First-principles data

PdGa in P213, (001) surface, 14.6 Å film | r2SCAN+D3(BJ)-ATM | density of states within about 0.2 eV of the Fermi energy: 0.261 states/eV per atom
MgCoGe in P4/nmm, (100) surface, 13.4 Å film | HSE06 | density of states within about 0.2 eV of the Fermi energy: 0.481 states/eV per atom
HfTaSSe3 in Pm | rev-vdW-DF2 | density of states within about 0.2 eV of the Fermi energy: 0.354 states/eV per atom
La₂CuZnSi₂ in P-6m2, (11-20)-oriented surface, 4.2-Å-thick slab | AM05 | density of states within about 0.2 eV of the Fermi energy: 0.871 states/eV per atom
VMn₅Ga₄ in P4/mmm, (110)-oriented surface, 6.0-Å-thick slab | r2SCAN (remark: doubtful) | density of states within about 0.2 eV of the Fermi energy: 0.579 states/eV per atom | spin polarization around the Fermi energy: -36.46 % | highest spin magnetic moment among all atomic sites: 3.607 μB
Fe₅Zn in Cmmm, (010)-oriented surface, 17.8-Å-thick slab | r2SCAN | density of states within about 0.2 eV of the Fermi energy: 0.561 states/eV per atom | spin polarization around the Fermi energy: -47.06 % | highest spin magnetic moment among all atomic sites: 2.918 μB
Ag₄SnSb in P4/mmm, (101)-oriented surface, 13.6-Å-thick slab | HSE06 (remark: doubtful) | density of states within about 0.2 eV of the Fermi energy: 0.285 states/eV per atom
WCoNi₂Si₅ in P3m1 | vdW-DF-cx | density of states within about 0.2 eV of the Fermi energy: 0.278 states/eV per atom
V₂CSn MAX phase, (11-20)-oriented surface, 7.7-Å-thick slab | rev-vdW-DF2 | density of states within about 0.2 eV of the Fermi energy: 0.876 states/eV per atom
Sc₃PtGa₂Al₃ in P-62m, (10-10)-oriented surface, 11.5-Å-thick slab | v2-sregTM | density of states within about 0.2 eV of the Fermi energy: 0.622 states/eV per atom
Pd5CuGa6 in Cmmm, (010) surface, 13.0 Å film | r2SCAN | density of states within about 0.2 eV of the Fermi energy: 0.318 states/eV per atom
Y2CuAl3 in Cm, (010) surface, 11.1 Å film | r2SCAN+SOC (remark: doubtful) | density of states within about 0.2 eV of the Fermi energy: 0.626 states/eV per atom
Pd₃ZnIn₂ in P4/mmm, (110)-oriented surface, 11.2-Å-thick slab | HSE06 (remark: doubtful) | density of states within about 0.2 eV of the Fermi energy: 0.307 states/eV per atom
Ni₃AsS, (010)-oriented film, ca. 13 Å thick, in the ordered crystal's own setting | PBEsol | density of states within about 0.2 eV of the Fermi energy: 0.734 states/eV per atom
Pd₅Sn in C2/m, (010)-oriented surface, 8.0-Å-thick slab | rev-vdW-DF2 | density of states within about 0.2 eV of the Fermi energy: 0.862 states/eV per atom
Hf2ZrMo3N6 in P-62m, (10-10) surface, 13.2 Å film | r2SCAN | density of states within about 0.2 eV of the Fermi energy: 0.376 states/eV per atom
Ca₅Au₄In in P4/mmm, (101)-oriented surface, 10.5-Å-thick slab | HSE12s | density of states within about 0.2 eV of the Fermi energy: 0.526 states/eV per atom
Hf₄MoPd in P4/mmm, (110)-oriented surface, 11.7-Å-thick slab | HSEsol | density of states within about 0.2 eV of the Fermi energy: 0.896 states/eV per atom
ZrWSi, (001)-oriented film, ca. 8 Å thick, in the ordered crystal's own setting | vdW-DF-cx | density of states within about 0.2 eV of the Fermi energy: 0.686 states/eV per atom
BaIn4Sb2 in C2/m | r2SCAN | density of states within about 0.2 eV of the Fermi energy: 0.267 states/eV per atom
TiGaAl in I4₁/amd, (001)-oriented surface, 18.0-Å-thick slab | HSE06 | density of states within about 0.2 eV of the Fermi energy: 0.323 states/eV per atom
AuSnSb₂ in I-42d, (110)-oriented surface, 4.5-Å-thick slab | r2SCAN | density of states within about 0.2 eV of the Fermi energy: 0.623 states/eV per atom
Mg₂YIn₃ in Cmmm, (100)-oriented surface, 6.8-Å-thick slab | MS0 (remark: doubtful) | density of states within about 0.2 eV of the Fermi energy: 0.584 states/eV per atom
bct Sn in I4/mmm, (001)-oriented surface, 11.8-Å-thick slab | optB86b-vdW (remark: doubtful) | density of states within about 0.2 eV of the Fermi energy: 0.623 states/eV per atom
ordered Mg₂PdGa₀.₅Al₀.₅ in P-6m2, (11-20)-oriented surface, 4.4-Å-thick slab | HSE06 (remark: doubtful) | density of states within about 0.2 eV of the Fermi energy: 0.623 states/eV per atom
CrNi4 in I4/m, (100) surface, 8.3 Å film | PBEsol (remark: doubtful) | density of states within about 0.2 eV of the Fermi energy: 1.412 states/eV per atom
Pd₅Ag₂ in C2/c, (001)-oriented surface, 3.6-Å-thick slab | r2SCAN | density of states within about 0.2 eV of the Fermi energy: 1.412 states/eV per atom
Fe₃Ni₂ in Pmna, (100)-oriented surface, 8.0-Å-thick slab | HSE06 (remark: doubtful: the cells may be in different spin or electronic states, so their differences needn't come from the stated change) | density of states within about 0.2 eV of the Fermi energy: 0.426 states/eV per atom | spin polarization around the Fermi energy: -43.65 % | highest spin magnetic moment among all atomic sites: 3.242 μB
ZrNb₂Mo₂ in Cmcm, (001)-oriented surface, 4.7-Å-thick slab | HSE03 | density of states within about 0.2 eV of the Fermi energy: 0.968 states/eV per atom
HfAsP in P4/nmm, (100)-oriented surface, 7.2-Å-thick slab | r2SCAN+SOC (remark: doubtful) | density of states within about 0.2 eV of the Fermi energy: 0.498 states/eV per atom
TaMo₂ in P4/mmm | WC | density of states within about 0.2 eV of the Fermi energy: 0.472 states/eV per atom
ZnIr₂Sn₂ in P-3m1 | r2SCAN+rVV10 | density of states within about 0.2 eV of the Fermi energy: 0.351 states/eV per atom